Calculations on vanadium diffusion by exchange with a vacancy in AlOs (Pm-3m) (replacing aluminum, with an aluminum-site vacancy as its partner) with optB86b-vdW on r2SCAN geometries (remark: not checked against measurements; a lower, disordered structure isn't counted; activation energies built on it missed their lab check) yield an E_m (3D) of 4.42 eV and a highest saddle-point energy for solute jumps, relative to the most stable solute–vacancy pair of 4.42 eV.

With optB88-vdW//rev-vdW-DF2, we obtain for Ru(dmpd)2 adsorbed on Ru(0001) (dmpd: 2,4-dimethylpentadienyl) (remark: the same calculation in rev-vdW-DF2 missed its lab check) an energy of adsorption (negative = exothermic) of -1.42 eV.

With PBEsol (partly with r2SCAN force constants) + T-matrix and Boltzmann transport, we obtain for La incorporated on the Si sublattice in 4H-silicon carbide (neutral defect with 1 unpaired electron, at the Si k site of the 4H polytype, orientationally averaged) (remark: the same calculation in r2SCAN missed its lab check; leaves out scattering by the defect's spin or reorientation; from a small supercell, whose images affect the defect strongly; the force constants are rough; sensitive to a small gap between the defect's levels) a defect concentration at which κ_latt(300 K) is 10% below its defect-free value of 1.2e+18 cm^-3 and a defect concentration at which κ_latt(300 K) is 50% below its defect-free value of 2.5e+19 cm^-3.

Calculations on a 3-atom niobium cluster supported on monolayer SnS2 in the 1T phase (energetically lowest form found, including reactive binding to the surface) with rev-vdW-DF2 (remark: the same calculation in r2SCAN+rVV10 missed its lab check; it reacts with the surface, and a lower structure may well be missing; the program warned about an electronic state) yield a binding energy per atom relative to free atoms (positive = bound) of 8.08 eV.

With r2SCAN on HSE06 geometries, we obtain for a complex of Mg incorporated on the Ga sublattice and interstitial H in gallium phosphide (GaP) (charge -1, spin 1/2, about Cs symmetry, nucleus: P with 4 Ga at 2.35 to 2.37 Å, 2.37 Å from the atom with the most spin) (remark: this charge is never the stable one; the isotropic part lacks core polarization) an isotropic component of the phosphorus-31 hyperfine tensor of 181 MHz and a b(³¹P) (A∥ = a + 2b) of 15.9 MHz.

Calculations on InLu2Ni2 (Cmmm) (in the setting with a < b) with GGA-PBEsol (remark: not checked against measurements) yield a dimensionless electron–phonon coupling λ_el-ph of 0.255, a transport electron-phonon coupling constant λ_tr along a of 0.259, a transport electron-phonon coupling constant λ_tr along b of 0.242, a transport electron-phonon coupling strength λ_tr for current along c of 0.299 and a logarithmically averaged phonon energy ħω_log of 12.2 meV.

Calculations on the first transition state in the aqueous cleavage of the Si-N bond of SiF2-NH in the ring SiF2NH(SiH2NH)3 (a cluster model of silicon nitride) by OH⁻ (3 further explicit waters, etchant at 1 mol/L, associative path; at this point: Si-O forms) with ωB97M-V/SMD//B3LYP-D4 yield a Wiberg bond order between the central Si and the leaving N of 0.79, a charge of the central Si in Knizia's intrinsic atomic orbital scheme of 1.92 e, a charge of the departing N atom in the intrinsic atomic orbital basis of -1.20 e and a WBI of the forming Si–O bond of 0.10.

Calculations on CCHCH2CHCCH2CH2CO(ads) → CCHCH2CHCCHCH2CO(ads) + H(ads) on the Pt(111) surface with r2SCAN+rVV10//rev-vdW-DF2 (remark: the same calculation in rev-vdW-DF2 missed its lab check) yield a reaction barrier measured from the adsorbed reactant of 0.96 eV.